According to ωB97M(2)//PBE0-D3(BJ), the gas-phase reaction TaCl4(OEt) → TaHCl4 + MeCHO (remark: not checked against measurements; the saddle lies below the separated products) has an activation enthalpy at 298 K (one step) of 180.0 kJ/mol.
According to r²SCAN-D4//ωB97X-D3(BJ), the gas-phase oxidative addition RhCp + NH3 → RhH(NH2)Cp (remark: the same calculation in ωB97M-V missed its lab check on activation energies) has an activation enthalpy at 298 K (from separated reactants, singlet path) of -15.2 kJ/mol.